formula & symmetry & method & average volume per atom [Å^3/atom] \\
\hline
InGa4AlSb6 & Cm & DFT (PBEsol) & 30 \\
SrMgAl4 & P6/mmm & r²SCAN+SOC & 22 \\
BaCa3Pd2O6 & C2 & vdW-DF-cx & 14 \\
Ru4Au5 & I4/mmm & DFT (PBEsol) & 15 \\